## nickel molybdenum oxide NiMoO<sub>3</sub> (space group R-3, No. 148), +2% biaxial strain in the (0001) plane
r²SCAN results
remark: without LO-TO splitting
highest phonon wavenumber at q = 0 (without LO–TO splitting): 636 cm⁻¹